{"compound": "fluorinated monoclinic HfO2(-111), with 18.3 F per nm²", "system": "surface Hf atom (bonded to 4 F and 4 O; 2.3 Å below the adsorbate-free surface's top heavy atom) beside intact adsorbed BF3, coverage 0.76 per nm²", "method": "r2SCAN ΔSCF on r2SCAN+rVV10 geometries", "remark": "its lab check passed, but had no case like this; the surface is metastable, as it has a lower form; its calibration, in a metal, may not carry over; a bond of the surface opens; less sure for a transition metal in a compound", "core-level Hf 4f7/2 binding energy (from the vacuum level of the adsorbate-free surface, calibrated to one measured line) [eV]": 25.13}